DFT results

Calculations on Mg4CdZnO6 [P-3m1] (+1% uniaxial strain along [11-20]) with SevenNet-0 (machine-learned potential) yield a volume per atom of 10.4 Å³ per atom.